{"compound": "In4GaP4As", "space_group": "I-4m2", "system": "at 1 GPa", "method": "HISS", "calculated energy gap [eV]": 1.80}
{"compound": "In2PSb", "space_group": "R3m", "system": "on the lattice of In2AsSb", "method": "LDA", "calculated energy gap [eV]": 0.00}
{"compound": "ZrSn2Se6 (zirconium tin selenide)", "space_group": "R-3", "method": "HSE06+D3(BJ)", "remark": "doubtful", "calculated energy gap [eV]": 0.56}
{"compound": "BaCoIn3 intermetallic", "space_group": "Pm-3m", "method": "HSE06", "calculated energy gap [eV]": 0.00}
{"compound": "Mg2Ga2S5 (magnesium gallium sulfide)", "space_group": "P-3m1", "method": "DD-r2SCANH", "calculated energy gap [eV]": 3.13}
{"compound": "MoAl intermetallic", "space_group": "P63/mmc", "system": "lattice parameters set to TaAl values", "method": "HSE06", "calculated energy gap [eV]": 0.00}
{"compound": "La4Ru4SiGe3", "space_group": "I4mm", "method": "HISS", "calculated energy gap [eV]": 0.00}
{"compound": "AsNS2F6", "space_group": "C2/m", "system": "at 0.5 GPa", "method": "HSE06+D3(BJ)", "calculated energy gap [eV]": 3.39}
{"compound": "Li2SrTe2 (lithium strontium telluride)", "space_group": "P-3m1", "method": "evGW0@PBEsol", "calculated energy gap [eV]": 3.73}
{"compound": "Ta2VN3", "space_group": "Cm", "method": "r2SCAN+SOC", "calculated energy gap [eV]": 0.00}
{"compound": "cinnabar-type mercury selenide", "method": "HSE06+D3", "calculated energy gap [eV]": 1.59, "experimental value": "HgSe (F-43m): band gap = 0.0 eV (zero-gap material)"}
{"compound": "La2Y2Pt2O (lanthanum yttrium platinum oxide)", "space_group": "I4/mmm", "method": "LAK", "calculated energy gap [eV]": 0.00}
{"compound": "PrPdSn intermetallic", "space_group": "P-62m", "method": "HSE06", "calculated energy gap [eV]": 0.00}
{"compound": "MgSc2GeO6", "space_group": "R3", "method": "evGW0@r2SCAN", "calculated energy gap [eV]": 7.22}
{"compound": "Na2InAlS4", "space_group": "I-4", "method": "GW (G0W0 from r2SCAN)", "calculated energy gap [eV]": 4.48}
{"compound": "MgCd2S3 (magnesium cadmium sulfide)", "space_group": "I-4m2", "system": "[001] axis strained by +1.5%, remaining dimensions unchanged", "method": "r2SCAN", "calculated energy gap [eV]": 2.14}